Computed values

At the PET-OMat-S (machine-learned potential) level, Fe1 Ni6 Pd2 in C2/m, #12 shows a volume of 12.0 Å³ per atom.
According to PBEsol, Al2 Pt22 Rh3 in Fmm2, #42 (middle dopant pair) has a density of states within about 0.4 eV of the Fermi level of 1.149 states/eV per atom and an interaction energy of the pair (negative for attraction) of 0.053 eV.